According to PET-OMat-S (machine-learned potential), Pt2Cu2Mn in R-3m (remark: not the ground state) has an incompressibility of 160 GPa.
According to DFT (r2SCAN), Li3MgRu4Zn4 in Cm has an incompressibility of 123 GPa.
According to DFT (PBEsol), LiLa2AuO2S2 in P-4m2 has an incompressibility of 82 GPa.
At the DFT (PBEsol) level, MgSnF6 in P312 shows an incompressibility of 49 GPa.